* In₅Pb₂Te₂ (space group P4/nmm, tetragonal), compare: mixture: RPBE against the same mixture relaxed again energy in RPBE above the mixture of its competing phases 32 meV per atom
* AgMg₂Pt (space group Fm-3m, cubic), compare: mixture: RPBE against the same mixture relaxed again energy in RPBE above the mixture of its competing phases -11 meV per atom